Calculated properties

When a Ge_{Mg} center in B1 magnesium oxide (charge +2) is calculated with r²SCAN (remark: such values missed their lab check), the initial-state O 1s core-level binding-energy shift relative to the perfect crystal, averaged over 6 atoms 1.9 Å from the defect center is 1.83 eV.

When the transition state of the gas-phase abstraction Ru(PhEt)(chd) + CH3 → Ru(cyclo[CH2CHCHCHCHCH])(PhEt) + CH4 (doublet path; PhEt: ethylbenzene, chd: 1,3-cyclohexadiene) is calculated with ωB97X-D3(BJ), the magnitude of the imaginary wavenumber is 1553 1/cm, the Hirshfeld fragment charge (first reactant) is 0.05 e and the integrated spin density on the atoms of reactant 1 is 0.46.